## strontium hafnate (SrHfO₃) in R-3c, No. 167, lattice fixed to that of SrTiO₃
HSE06 results
computed bandgap energy: 6.15 eV
experimental value: unstrained SrHfO3 (cubic perovskite, Pm-3m): band gap = 6.1 eV

## C16 Zr₂Ni, +0.75% uniaxial strain parallel to [110]
PBEsol results
minimum optical phonon frequency ω_min at the Γ point (imaginary modes negative): 124.8 cm⁻¹